CoRbCs2F6 (Fm-3m, no. 225) was studied in r2SCAN+U, where its net spin moment equals 0.00 μB per atom.
Within DFT-r2SCAN, NdPS4 (I41/acd, no. 142) (remark: 4f moments left out) is found to have a net spin moment of 0.00 μB per atom.
Within DFT-PBE, Hg2PbSe2Cl2 (I212121, no. 24) is found to have a net spin moment of 0.00 μB per atom.
Within DFT-PBE, Ga2Pd7 (C2/m, no. 12) is found to have a net spin moment of 0.00 μB per atom.
Within r2SCAN+U, Cs3CoO3(O2) (Imma) is found to have a net spin moment of 0.00 μB per atom.
CoCO3 (R-3c) was studied in DFT-PBE, where its net spin moment equals 0.00 μB per atom.
tetragonal Al3Zr was studied in DFT-PBE, where its net spin moment equals 0.00 μB per atom.
BiAgYb (P63mc, no. 186) was studied in r2SCAN+rVV10, where its net spin moment equals 0.00 μB per atom.
FeMnO3 (R3, no. 146) was studied in DFT-r2SCAN, where its net spin moment equals 0.20 μB per atom.
BeLi6O4 (P42/nmc, no. 137) was studied in DFT-r2SCAN, where its net spin moment equals 0.00 μB per atom.
Pt2Sb (Cmc21) was studied in DFT-r2SCAN, where its net spin moment equals 0.00 μB per atom.
Li2MgBr4 (I-42m) was studied in r2SCAN+rVV10, where its net spin moment equals 0.00 μB per atom.
Within r2SCAN+U, TiF3 (Cmmm) is found to have a net spin moment of 0.00 μB per atom.
NaHF2 (I4/mcm, no. 140) was studied in DFT-r2SCAN, where its net spin moment equals 0.00 μB per atom.
Within DFT-r2SCAN, LaRh2Ge2 (P4/nmm) is found to have a net spin moment of 0.00 μB per atom.
Within r2SCAN+rVV10, Zn2SrN2 (P-3m1, no. 164) is found to have a net spin moment of 0.00 μB per atom.